DFT results

Compound & Symmetry & Functional & Result \\
\hline
ZnAu₂Ca₅ & I4/mcm & DFT-r2SCAN & zz component of the Au electric-field-gradient tensor in its principal axis system -10.4 ×10²¹ V/m²; Au-site field-gradient asymmetry parameter 0.20; Au quadrupolar coupling constant C_Q (absolute value) 138 MHz; frequency of the uppermost Au NQR line 69.6 MHz \\
AlFePt₂ & Pmmn & DFT-r2SCAN & zz component of the Pt electric-field-gradient tensor in its principal axis system -10.5 ×10²¹ V/m²; Pt-site field-gradient asymmetry parameter 0.18; Fe-site field-gradient asymmetry parameter 0.27 \\
Pt₃RhNiW & Cmcm & DFT-r2SCAN & zz component of the Rh electric-field-gradient tensor in its principal axis system -2.40 ×10²¹ V/m² \\
Ga₅PtIr₄ & P4/mmm & DFT-r2SCAN & zz component of the Pt electric-field-gradient tensor in its principal axis system 7.63 ×10²¹ V/m²; Pt-site field-gradient asymmetry parameter 0.00 \\
In₄AuPd₁₅ & P4/mmm & DFT-r2SCAN & zz component of the Au electric-field-gradient tensor in its principal axis system 1.11 ×10²¹ V/m²; Au-site field-gradient asymmetry parameter 0.00; Au quadrupolar coupling constant C_Q (absolute value) 14.7 MHz; frequency of the uppermost Au NQR line 7.36 MHz \\
Zn₁₁AuZr & C2/m & DFT-r2SCAN & zz component of the Au electric-field-gradient tensor in its principal axis system 8.43 ×10²¹ V/m²; Au-site field-gradient asymmetry parameter 0.81 \\
CuPtHf₂ & P2₁/m & DFT-r2SCAN & zz component of the Pt electric-field-gradient tensor in its principal axis system 26.4 ×10²¹ V/m²; Pt-site field-gradient asymmetry parameter 0.06 \\
Al₃Ag₂IrZrHf₂ & Amm2 & DFT-r2SCAN & zz component of the Ir electric-field-gradient tensor in its principal axis system -14.4 ×10²¹ V/m²; Ir-site field-gradient asymmetry parameter 0.04; Ir quadrupolar coupling constant C_Q (absolute value) 283 MHz; frequency of the uppermost Ir NQR line 142 MHz \\
PtCeH & Cmcm & DFT-r2SCAN & zz component of the Pt electric-field-gradient tensor in its principal axis system 30.3 ×10²¹ V/m²; Pt-site field-gradient asymmetry parameter 0.32; H-site field-gradient asymmetry parameter 0.26 \\
Pt₂IrRh & P4mm & DFT-r2SCAN & zz component of the Ir electric-field-gradient tensor in its principal axis system -0.97 ×10²¹ V/m²; Ir-site field-gradient asymmetry parameter 0.00; Ir quadrupolar coupling constant C_Q (absolute value) 19.1 MHz; frequency of the uppermost Ir NQR line 9.54 MHz \\
Au₂CuSr₂ & Immm & DFT-r2SCAN & zz component of the Au electric-field-gradient tensor in its principal axis system 26.1 ×10²¹ V/m²; Au-site field-gradient asymmetry parameter 0.15; Au quadrupolar coupling constant C_Q (absolute value) 345 MHz; frequency of the uppermost Au NQR line 173 MHz \\
C15 Ir₂Yb & - & DFT-r2SCAN & zz component of the Ir electric-field-gradient tensor in its principal axis system -20.3 ×10²¹ V/m²; Ir-site field-gradient asymmetry parameter 0.00; Ir quadrupolar coupling constant C_Q (absolute value) 400 MHz; frequency of the uppermost Ir NQR line 200 MHz \\